[LAK on r2SCAN geometries] amorphous mixed oxide of indium, gallium and zinc in the atomic proportions 2:1:3, O atom (bonded to 1 Ga and 3 Zn at 1.84 to 2.20 Å), undefected host, quenched structure no. 5 (remark: such values missed their lab check; a learned potential made the glass; the sign means little, as η is near 1): ¹⁷O quadrupolar coupling constant C_Q = -1.63 MHz
[HSE06 on r2SCAN geometries] Ga-Zn-O in the amorphous phase (Ga:Zn at. ratio 5:1), O atom (bonded to 3 Ga; 3.88 Å from the defect) at an O vacancy holding one H (charge +1; as H on metal; the missing O was bonded to 3 Ga; nearest metals Ga at 1.7 Å, Ga at 2.7 Å, Ga at 2.8 Å, Ga at 3.1 Å and Ga at 3.4 Å) (remark: such values missed their lab check; a learned potential made the glass): ¹⁷O quadrupolar coupling constant C_Q = 2.76 MHz